[r²SCAN] antiperovskite Sc3InN in No. 221: Poisson's ratio (Hill average) = 0.187, longitudinal speed of sound in a polycrystal = 6.852 km/s, transverse speed of sound in a polycrystal = 4.249 km/s, elastic Debye temperature = 535.4 K